Computed values

## the reaction cyclo[CCCHCHCHCH]* + O* → cyclo[CCCCHCHCH]* + OH* on Rh(211)
RPBE//rev-vdW-DF2 results
remark: not checked against measurements
energy of reaction with all species adsorbed separately: -0.07 eV

## WI$_{3}$* → WI$_{2}$* + I* on W(110)
optB88-vdW//rev-vdW-DF2 results
remark: this method puts whole depositions too far uphill; a bond is so stretched that an adsorbate may be little more than its pieces
energy of reaction with all species adsorbed separately: -0.33 eV

## clean Mo(110) surface, reaction Mo(PhEt)2 → C16H19Mo* + H* (by C-H scission; Mo(PhEt)2 = bis(ethylbenzene)molybdenum) at a full inhibitor layer of (dimethylamino)trimethylsilane (bound by SiMe3(NMe2) → SiC5H14N* + ½ H2; 2.0 per nm²), supercell area of 1.54 nm²
rev-vdW-DF2//r2SCAN+rVV10 results
remark: not checked against measurements; a structure isn't fully relaxed
final-state energy with products adsorbed, relative to reactants at infinite separation: -0.48 eV

## conversion of adsorbed CH$_{3}$C(CH)OH and adsorbed oxygen into adsorbed CH$_{3}$C(C)OH and adsorbed OH on Ru(0001)
optB88-vdW//rev-vdW-DF2 results
remark: not checked against measurements
energy of reaction with all species adsorbed separately: 0.25 eV